Computed values

[RPBE//rev-vdW-DF2] ALD surface step CH3OH* + O* → CH3O* + OH* on Ru(10-15) with 8.9 nm⁻² of preadsorbed O, surface cell area 1.35 nm² (remark: the layer rearranges into a higher form than its reference, and a lower one may exist; the search may have missed a lower arrangement of the layer; a lower minimum lies just before the saddle; the top lies below the separated reactants or products): transition-state energy relative to the separately adsorbed reactants = -0.12 eV
[RPBE//rev-vdW-DF2] reaction Mo(CH2CHCHCH2)3* + O* → Mo(CH2CHCHCH2)2(CH2CHCCH2)* + OH* on the Mo(110) surface (remark: the barrier may be far too high, as the path may not begin at the reactant's lowest pose): transition-state energy relative to the separately adsorbed reactants = 2.52 eV
[r2SCAN+rVV10//rev-vdW-DF2] reaction Ir(CH2CHCHCH2)* + O* → Ir(CH2CHCHCH)* + OH* on the Ir(100) surface (remark: the same calculation in rev-vdW-DF2 missed its lab check): transition-state energy relative to the separately adsorbed reactants = 1.05 eV
[r2SCAN+rVV10//rev-vdW-DF2] the reaction MoBr4* + Si* → MoBr3* + SiBr* on Si-terminated hexagonal MoSi2(10-11) (remark: the same calculation in rev-vdW-DF2 missed its lab check; the surface itself rearranges; a much lower path may exist; further bonds break past the saddle): transition-state energy relative to the separately adsorbed reactants = 1.80 eV